Computed values

According to binary-encounter-Bethe (BEB) theory on G0W0 levels//ωB97X-D3(BJ), gaseous CH3OO (name: methylperoxyl radical) (remark: not checked against measurements) has a total electron impact ionisation cross-section at 100 eV of 6.06 Å², a total electron impact ionisation cross-section at 200 eV of 5.17 Å², a total electron impact ionisation cross-section at 500 eV of 3.21 Å² and a total electron impact ionisation cross-section at 1000 eV of 1.99 Å².